Simulation summary

Calculations on the band of the skeletal bend at N bonded to two C, Ga and Hf (mixed with the skeletal bend at Ga bonded to four N; one mode per cell) at the reacting site after the step Hf(NMe2)4 → Hf(NMe2)3* + NMe2* on bare GaN(10-10) surface (1.0 nm² supercell) with rev-vdW-DF2 (remark: not checked against measurements; the product may have lower forms) yield an infrared intensity I⊥ (per cell, field perpendicular to the surface plane) of 0.4 km/mol.